We ran RPBE on r2SCAN geometries on dissolved Cd in TiC in Fm3̄m, no. 225 (Δμi ≤ 0 and vacancy E_f ≥ 0 as the only bounds on the rich limits, no limits from other compounds) (remark: the same calculation in r2SCAN missed its lab check; this route is in doubt) and found that its activation energy for Ti-vacancy-mediated diffusion at equilibrium under Ti-rich conditions, referenced to the most stable site is 7.45 eV and its Q (V_Ti mechanism, equilibrium, C-rich, from the most stable site) is 5.95 eV. We ran DFT-r2SCAN on dissolved Hf in TiN in Fm3̄m, no. 225 (Δμi ≤ 0 and vacancy E_f ≥ 0 as the only bounds on the rich limits, no limits from other compounds) (remark: this method missed its lab check) and found that its activation energy for Ti-vacancy-mediated diffusion at equilibrium under Ti-rich conditions, referenced to the most stable site is 6.78 eV and its Q (V_Ti mechanism, equilibrium, N-rich, from the most stable site) is 4.57 eV. We ran optB86b-vdW on r2SCAN geometries on dissolved Ir in TiSi2 in Fddd (rich limits set by the pure elements or spontaneous vacancies, ignoring other compounds) (remark: the same calculation in r2SCAN missed its lab check; this route is in doubt) and found that its activation energy for Ti-vacancy-mediated diffusion at equilibrium under Ti-rich conditions, referenced to the most stable site is 8.10 eV, its Q (V_Si mechanism, equilibrium, Ti-rich, from the most stable site) is 1.83 eV, its Q (V_Ti mechanism, equilibrium, Si-rich, from the most stable site) is 5.80 eV and its activation energy for Si-vacancy-mediated diffusion at equilibrium under Si-rich conditions, referenced to the most stable site is 4.49 eV. When dissolved Nb in RuTi in Pm3̄m, no. 221 (Δμi ≤ 0 and vacancy E_f ≥ 0 as the only bounds on the rich limits, no limits from other compounds) is calculated with optB86b-vdW on r2SCAN geometries (remark: the same calculation in r2SCAN missed its lab check), the Q (V_Ti mechanism, equilibrium, Ru-rich, from the most stable site) is 4.71 eV and the activation energy for Ti-vacancy-mediated diffusion at equilibrium under Ti-rich conditions, referenced to the most stable site is 7.31 eV. We ran RPBE on r2SCAN geometries on dissolved Nb in Ti2N in P42/mnm (rich limits set by the pure elements or spontaneous vacancies, ignoring other compounds) (remark: the same calculation in r2SCAN missed its lab check) and found that its activation energy for Ti-vacancy-mediated diffusion at equilibrium under Ti-rich conditions, referenced to the most stable site is 6.03 eV and its Q (V_Ti mechanism, equilibrium, N-rich, from the most stable site) is 4.26 eV. We ran optB86b-vdW on r2SCAN geometries on dissolved Sc in TiB2 in P6/mmm (rich limits set by the pure elements or spontaneous vacancies, ignoring other compounds) (remark: the same calculation in r2SCAN missed its lab check; may not be converged with the cell's size; this route is in doubt) and found that its activation energy for Ti-vacancy-mediated diffusion at equilibrium under Ti-rich conditions, referenced to the most stable site is 11.33 eV and its Q (V_Ti mechanism, equilibrium, B-rich, from the most stable site) is 8.04 eV. We ran RPBE on r2SCAN geometries on dissolved Mn in TiSi in Pnma (rich limits set by the pure elements or spontaneous vacancies, ignoring other compounds) (remark: the same calculation in r2SCAN missed its lab check) and found that its activation energy for Ti-vacancy-mediated diffusion at equilibrium under Ti-rich conditions, referenced to the most stable site is 7.13 eV and its Q (V_Ti mechanism, equilibrium, Si-rich, from the most stable site) is 4.35 eV.